Task: estimate the rev-vdW-DF2//r²SCAN+rVV10 result for the reaction Zn(CH3)2(g) → ZnCH3* + CH3* (dissociative adsorption; ZnCH3 goes to the Sb atom and CH3 to the Al atom) at two bonded surface atoms (bare Al and bare Sb) on clean AlSb(110) (1.61 nm² cell) (remark: not checked against measurements).
Answer: adsorption energy before reaction (negative if bound) -0.69 eV and reaction energy (from the separated reactants to the product) -1.29 eV